Compound & Space group & System & Functional & Result \\
\hline
α-alumina & R$\bar{3}$c & Tc incorporated on the Al sublattice ($\mathrm{Tc_{Al}}$), defect charge +1, electron spin 3/2, point symmetry ~C3 & HSE06 & spin population summed over all Al atoms 0.05 electrons; spin population summed over all O atoms 0.57 electrons; spin population summed over all Tc atoms 2.38 electrons \\
AlN (aluminum nitride) & - & Ti–Ge complex ($\mathrm{Ti_{Al}}$–$\mathrm{Ge_{Al}}$), charge state -1, total spin 1/2, point group approx. Cs & PBEsol on HSE06 geometries & spin population summed over all Al atoms 0.09 electrons; spin population summed over all Ge atoms 0.06 electrons; spin population summed over all N atoms 0.13 electrons; spin population summed over all Ti atoms 0.73 electrons \\